First-principles data

formula & symmetry & system & functional & remark & result & measured \\
\hline
CrNi3 & P4/mmm & Cr_Ni^{0} center (next to 12 Ni), supercell of 36 atoms & PBEsol & - & D(E) averaged from about 0.4 eV below to about 0.4 eV above EF 1.388 states/eV per atom; degree of spin polarisation around EF 0.64 %; total magnetic moment per cell 1.973 μB; largest local spin magnetic moment μ_spin 0.963 μB & - \\
In3Ga2AsSb4 & Imm2 & (100) surface, 8.9 Å film & BEEF-vdW & - & IP 4.75 eV & - \\
Mn2InTaO6 & R3 & neutral Ta-on-Mn antisite (6-fold site), 40-atom cell & r2SCAN & - & average nearest-neighbor outward relaxation at the defect site -0.081 Å; largest displacement magnitude among host-lattice atoms 0.201 Å & - \\
ordered KI0.75Cl0.25 & Pm-3m & - & PET-OMAD-S (machine-learned potential) & - & modulus of rigidity (Hill average) 6.42 GPa; Hill-averaged Young's modulus 16.67 GPa; max. Γ phonon freq. (computed cell) 122.5 cm-1; formation energy referenced to the Fm-3m phases of KCl and KI 30.75 meV per atom; Poisson's ratio νH in the Hill approximation 0.298; polycrystalline P-wave velocity 2.750 km s⁻¹ & - \\
K2TiO3 & Cmcm & Zr_Ti center, sublattice concentration 1/6 & PBEsol & - & calculated largest energy gap near the Fermi level 3.541 eV; calculated HOMO-LUMO gap 3.541 eV & - \\
ordered Mg0.5Zn0.5WN2 & Imm2 & - & PET-OMAD-S (machine-learned potential) & - & modulus of rigidity (Hill average) 150.5 GPa; Hill-averaged Young's modulus 378.4 GPa; max. Γ phonon freq. (computed cell) 741.8 cm-1; formation energy referenced to the P63/mmc phases of MgWN2 and ZnWN2 -8.177 meV per atom; Poisson's ratio νH in the Hill approximation 0.257; polycrystalline P-wave velocity 6.481 km s⁻¹ & - \\
MgW2O6 & Pmn21 & Sr_Mg center, sublattice concentration 1/4 & WC & doubtful: it includes the strain energy of another functional's geometry & substitution energy E_sub -1.63 eV & - \\
BaLaCuS3 & Cmcm & - & r2SCAN & - & optical transition energy (median) 5.978 eV & - \\
Ca2IrB & R3m & Ga_B center, sublattice concentration 1/13 & r2SCAN & - & D(E) averaged from about 0.4 eV below to about 0.4 eV above EF 0.534 states/eV per atom & - \\
Hf3FePt12 & P4/mmm & Va_Hf^{0} center (site 2 of 2), supercell of 32 atoms & r2SCAN & - & average nearest-neighbor outward relaxation at the defect site -0.035 Å; largest displacement magnitude among host-lattice atoms 0.189 Å & - \\
InRhBr6 & C2 & - & vdW-DF-cx & - & atomic volume 29.0 Å3/atom & - \\
ScZn2Ga2 & I4/mmm & - & MACE-MPA-0 (machine-learned potential) & - & formation enthalpy -0.31 eV per atom & - \\
Ti2Nb & I4/mmm & - & HSE06 & doubtful: it includes the strain energy of another functional's geometry & formation enthalpy 0.13 eV per atom & - \\
ordered FeIrMnAl0.75Ga0.25 & P-43m & - & LDA & - & calculated energy gap 0.00 eV & - \\
chalcopyrite CuGaSe2 & I-42d & - & HSE06 & - & calculated largest energy gap near the Fermi level 1.361 eV; calculated HOMO-LUMO gap 1.361 eV & band gap 1.68 eV (bulk) \\
TiNiAl2(11-20) slab & P3m1 & t_film = 8.4 Å & HISS & - & calculated energy gap 0.00 eV & - \\
Mg2CuGaS4 & I-42m & Cd_Cu center, sublattice concentration 1/5 & r2SCAN & - & calculated largest energy gap near the Fermi level 1.756 eV; calculated HOMO-LUMO gap 0.000 eV & - \\
Li2ZnGeS4 & Pc & Sn_Ge center, sublattice concentration 1/4 & r2SCAN+D3(BJ)-ATM & - & calculated largest energy gap near the Fermi level 3.104 eV; calculated HOMO-LUMO gap 3.104 eV & undoped Li2ZnGeS4 (β, monoclinic, Pc): band gap 3.49 eV \\
NbCu2(11-20) slab & P6/mmm & t_film = 8.5 Å & mBEEF & - & E_vac − EF 4.73 eV & - \\
Mg3Cd3STe5 & P3m1 & neutral S vacancy, 48-atom cell, from the pure elements & PET-MAD-S 1.6 (machine-learned potential) & - & defect formation energy 2.79 eV & - \\
Sr2LaAg6 & P6/mmm & - & SevenNet-0 (machine-learned potential) & - & lowest Γ-point phonon frequency excluding acoustic modes (imaginary reported as negative) 52.32 cm-1 & - \\
La4Pd2Ag5(100) slab & P2/m & t_film = 14.8 Å & r2SCAN+SOC & - & E_vac − EF 3.51 eV & - \\
SrRh2SiAs & I4mm & - & r2SCAN & - & D(E) averaged from about 0.2 eV below to about 0.2 eV above EF 0.505 states/eV per atom & - \\
ScPdSi & - & (11-20) film, about 11 Å thick (on the ordered crystal's own axes), with Ag for the outermost Pd & PBEsol & - & D(E) averaged from about 0.2 eV below to about 0.2 eV above EF 0.634 states/eV per atom & - \\